Relaxed structures from a DFT study of Ni(dmap)2 adsorbed on Al/Ni-terminated NiAl(110) precovered with 2.4 CH3 per nm²

They can include metastable forms and reference structures, such as a clean host or a free molecule. Learned potentials proposed many of the starting structures, and made any amorphous part.

A slab (Al56C14H36N2Ni57O2, net moment 1.2 μB), relaxed in rev-vdW-DF2 with the first 56 atoms held:
167
Lattice="14.112 0 0 -4.704 11.6418 0 0 0 27.5" pbc="T T F"
Ni 0 0 6
Ni 7.056 0 6
Al 4.704 0.832 6
Al 11.76 0.832 6
Ni 2.352 1.663 6
Ni 9.408 1.663 6
Al 0 2.495 6
Al 7.056 2.495 6
Ni 4.704 3.326 6
Ni 11.76 3.326 6
Al 2.352 4.158 6
Al 9.408 4.158 6
Ni 0 4.989 6
Ni 7.056 4.989 6
Al -2.352 5.821 6
Al 4.704 5.821 6
Ni 2.352 6.652 6
Ni 9.408 6.652 6
Al 0 7.484 6
Al 7.056 7.484 6
Ni -2.352 8.316 6
Ni 4.704 8.316 6
Al 2.352 9.147 6
Al 9.408 9.147 6
Ni 0 9.979 6
Ni 7.056 9.979 6
Al -2.352 10.81 6
Al 4.704 10.81 6
Ni 3.528 0 8.037
Ni 10.584 0 8.037
Al 1.176 0.832 8.037
Al 8.232 0.832 8.037
Ni 5.88 1.663 8.037
Ni 12.936 1.663 8.037
Al 3.528 2.495 8.037
Al 10.584 2.495 8.037
Ni 1.176 3.326 8.037
Ni 8.232 3.326 8.037
Al -1.176 4.158 8.037
Al 5.88 4.158 8.037
Ni 3.528 4.989 8.037
Ni 10.584 4.989 8.037
Al 1.176 5.821 8.037
Al 8.232 5.821 8.037
Ni -1.176 6.652 8.037
Ni 5.88 6.652 8.037
Al 3.528 7.484 8.037
Al 10.584 7.484 8.037
Ni 1.176 8.316 8.037
Ni 8.232 8.316 8.037
Al -1.176 9.147 8.037
Al 5.88 9.147 8.037
Ni -3.528 9.979 8.037
Ni 3.528 9.979 8.037
Al 1.176 10.81 8.037
Al 8.232 10.81 8.037
Ni 0.014 0.028 10.016
Ni 2.346 1.679 10.03
Al 0.009 2.506 10.039
Al 7.042 2.481 10.005
Ni 4.69 3.324 10.014
Ni 0.015 4.99 10.031
Al 4.691 5.811 10.044
Ni 2.363 6.638 10.014
Al 0.013 7.491 10.043
Al 2.337 9.129 10.023
Al 9.431 9.137 10.003
Ni 2.329 11.618 10.043
Al 4.696 0.823 10.063
Al 11.774 0.821 10.136
Ni 9.436 1.651 10.084
Ni 11.77 3.305 10.099
Al 9.415 4.138 10.09
Al 2.345 4.153 10.089
Ni 7.065 5.005 10.107
Al 11.74 5.814 10.063
Ni 9.376 6.6 10.123
Al 7.055 7.48 10.09
Ni -2.311 8.318 10.059
Ni 4.7 8.331 10.059
Ni 7.055 9.976 10.064
Al -2.322 10.802 10.064
Al 4.726 10.809 10.069
Ni 0.013 9.985 10.178
Ni 5.882 1.675 11.947
Ni 8.106 3.275 11.913
Ni -1.13 6.657 11.942
Ni 8.315 8.369 11.921
Ni -3.527 9.923 11.935
Ni 3.445 9.944 11.898
Ni 13.062 1.689 12.048
Ni 1.193 3.274 12.049
Ni 10.623 4.939 12.047
Ni 3.52 4.997 11.997
Ni 5.794 6.641 11.957
Ni 1.185 8.328 11.953
Ni -1.13 11.629 12.016
Al 1.268 0.739 12.079
Al 8.197 0.82 12.078
Al -1.124 4.218 12.079
Al 10.62 7.449 12.105
Al 8.308 10.827 12.087
Ni 5.862 11.585 12.106
Al 10.588 2.439 12.189
Al 3.544 2.482 12.151
Al 5.822 4.143 12.153
Al 1.201 5.858 12.16
Al 3.499 7.477 12.191
Al 5.917 9.105 12.224
Al 8.183 5.864 12.391
Al -1.175 9.117 12.46
Al 1.199 10.817 12.478
C -0.373 3.031 13.734
C 10.363 3.56 13.929
H 10.5 4.668 14.025
C 5.78 10.267 13.975
H -0.792 2.057 14.078
H 0.683 3.075 14.081
H 5.782 11.388 14.065
H -0.903 3.814 14.314
O -1.18 9.225 14.293
O 1.105 10.829 14.311
H 9.372 3.348 14.356
C 8.016 5.94 14.423
H 4.851 9.936 14.462
H 11.133 3.116 14.583
H -2.573 7.71 14.564
H -3.703 9.734 14.618
H 6.649 9.918 14.556
H 3.015 11.595 14.585
H 0.993 0.312 14.741
H 6.211 1.72 14.653
H 7.192 6.62 14.688
H 4.132 2.527 14.825
H 7.796 4.949 14.851
H 8.944 6.325 14.878
C -2.065 8.511 15.149
Ni -0.736 11.031 15.09
C 2.087 11.397 15.17
C -3.162 9.487 15.549
C 6.267 1.124 15.582
C 1.102 0.198 15.828
H -0.626 7.053 15.793
H 2.917 9.518 15.807
C 4.23 2.366 15.907
N -2.629 10.764 16.108
N 4.894 1.07 16.16
C -1.268 7.821 16.25
H 1.458 1.146 16.253
H 6.956 1.643 16.279
H 4.814 3.204 16.337
H 10.225 9.034 16.254
C 2.442 10.398 16.265
H -4.594 11.603 16.263
H 3.229 2.367 16.359
H -0.608 8.531 16.77
H 1.539 10.043 16.784
H -1.934 7.337 16.983
H 3.138 10.834 16.999
C 4.993 0.895 17.624
C -2.508 10.637 17.576
H -1.711 9.935 17.844
H 0.659 11.539 17.878
H -3.461 10.277 18.009
H -2.286 11.616 18.014
H 4.009 1.039 18.082
H 5.68 1.65 18.054

A slab (Al56C14H36N2Ni57O2, net moment 1.2 μB), relaxed in rev-vdW-DF2 with the first 56 atoms held:
167
Lattice="14.112 0 0 -4.704 11.6418 0 0 0 27.5" pbc="T T F"
Ni 0 0 6
Ni 7.056 0 6
Al 4.704 0.832 6
Al 11.76 0.832 6
Ni 2.352 1.663 6
Ni 9.408 1.663 6
Al 0 2.495 6
Al 7.056 2.495 6
Ni 4.704 3.326 6
Ni 11.76 3.326 6
Al 2.352 4.158 6
Al 9.408 4.158 6
Ni 0 4.989 6
Ni 7.056 4.989 6
Al -2.352 5.821 6
Al 4.704 5.821 6
Ni 2.352 6.652 6
Ni 9.408 6.652 6
Al 0 7.484 6
Al 7.056 7.484 6
Ni -2.352 8.316 6
Ni 4.704 8.316 6
Al 2.352 9.147 6
Al 9.408 9.147 6
Ni 0 9.979 6
Ni 7.056 9.979 6
Al -2.352 10.81 6
Al 4.704 10.81 6
Ni 3.528 0 8.037
Ni 10.584 0 8.037
Al 1.176 0.832 8.037
Al 8.232 0.832 8.037
Ni 5.88 1.663 8.037
Ni 12.936 1.663 8.037
Al 3.528 2.495 8.037
Al 10.584 2.495 8.037
Ni 1.176 3.326 8.037
Ni 8.232 3.326 8.037
Al -1.176 4.158 8.037
Al 5.88 4.158 8.037
Ni 3.528 4.989 8.037
Ni 10.584 4.989 8.037
Al 1.176 5.821 8.037
Al 8.232 5.821 8.037
Ni -1.176 6.652 8.037
Ni 5.88 6.652 8.037
Al 3.528 7.484 8.037
Al 10.584 7.484 8.037
Ni 1.176 8.316 8.037
Ni 8.232 8.316 8.037
Al -1.176 9.147 8.037
Al 5.88 9.147 8.037
Ni -3.528 9.979 8.037
Ni 3.528 9.979 8.037
Al 1.176 10.81 8.037
Al 8.232 10.81 8.037
Ni 9.413 1.665 10.04
Al 7.084 2.475 10.032
Ni 11.763 3.312 10.013
Ni 0.01 4.982 10.022
Al 4.713 5.813 10.049
Al 11.752 5.803 10.05
Ni 2.368 6.622 10.034
Ni 9.403 6.641 10.008
Al 0.001 7.454 10.028
Ni -2.351 8.298 10.031
Ni 4.722 8.288 10.024
Al -2.349 10.791 10.024
Al 4.727 10.797 10.016
Al 4.708 0.813 10.137
Al 11.784 0.82 10.058
Ni 2.323 1.619 10.091
Al -0.002 2.477 10.081
Ni 4.745 3.307 10.062
Al 2.393 4.15 10.05
Al 9.416 4.149 10.083
Ni 7.074 4.968 10.076
Al 7.046 7.46 10.072
Al 2.356 9.146 10.063
Al 9.424 9.149 10.103
Ni 0.017 9.98 10.126
Ni 7.095 9.981 10.082
Ni 2.335 11.631 10.14
Ni -4.676 11.63 10.248
Ni 1.209 3.398 11.932
Ni 1.134 8.25 11.932
Ni 3.612 10.007 11.931
Ni 12.889 1.645 12.016
Ni 5.966 1.761 12.029
Ni 8.225 3.328 12.041
Ni 3.524 5.034 12.043
Ni 10.62 4.966 11.999
Ni -1.188 6.611 11.967
Ni 8.218 8.26 11.966
Ni -3.449 10.012 12.016
Ni -1.297 11.586 12.01
Ni 5.88 11.625 11.954
Al 8.296 0.812 12.127
Al 3.539 2.467 12.085
Al 10.613 2.49 12.147
Al -1.16 4.135 12.12
Al 5.871 4.196 12.074
Al 8.288 5.819 12.149
Ni 5.838 6.649 12.062
Al 10.565 7.445 12.139
Al 3.479 7.564 12.094
Al -1.17 9.042 12.105
Al 5.882 9.128 12.127
Al 1.16 5.829 12.184
Al 1.198 10.771 12.341
Al 8.229 10.776 12.398
Al 1.125 0.979 12.458
C 7.365 1.97 13.741
C -2.003 10.214 13.7
C 5.119 5.254 13.78
H -1.546 11.179 14.015
H 6.295 1.946 14.058
H 7.792 2.932 14.101
H 4.054 5.196 14.095
H 5.509 6.235 14.126
H -3.039 10.22 14.095
O 8.44 10.768 14.225
O 1.058 1.058 14.309
H 7.854 1.175 14.336
H -1.46 9.437 14.278
H 5.655 4.487 14.376
C 1.276 10.662 14.379
H 2.674 2.348 14.54
H 0.754 3.633 14.518
H 7.523 8.934 14.525
H -1.483 3.971 14.742
H 0.849 9.704 14.714
H 5.899 10.614 14.709
H 2.33 10.672 14.703
H 10.194 1.174 14.815
H 0.74 11.488 14.875
Ni 13.263 0.933 15.063
C 1.832 1.924 15.135
C 7.825 9.83 15.11
C 0.955 3.122 15.476
C 6.541 10.488 15.597
H 9.628 8.798 15.668
C -1.315 3.847 15.82
H 3.246 0.49 15.938
C 10.293 1.04 15.902
N -0.361 2.742 16.063
H 1.476 3.839 16.142
N 11.477 0.202 16.174
H -0.931 4.799 16.234
C 8.832 9.378 16.159
H 9.37 0.569 16.299
C 2.445 1.149 16.3
H 11.834 3.616 16.294
H 5.996 9.851 16.321
H 10.414 2.024 16.373
H 9.306 10.24 16.655
H 1.695 0.51 16.79
H 8.356 8.738 16.919
H 2.879 1.836 17.044
C -0.217 2.598 17.529
C 11.634 0.082 17.637
H 0.358 1.702 17.783
H 7.856 11.194 17.888
H 12.905 2.53 17.989
H 0.295 3.483 17.951
H 11.656 1.077 18.093
H 6.075 11.169 18.071
